| crystal | symmetry | system | method | result |
|---|---|---|---|---|
| ordered HfSe0.75S1.25 | Cm | sheet, 2L | LDA | ionization potential 6.07 eV |
| ordered AgI0.5Br0.5(100) | P4/nmm | slab thickness = 4.3 Å | PBE+D3(BJ) | ionization potential 5.69 eV |
| tetragonal strontium magnesium tungstate | - | - | r2SCAN | formation energy per atom -3.05 eV/atom |
| Sn2GeSe6 | P-31m | sheet, 2L | LDA | electron affinity 5.78 eV |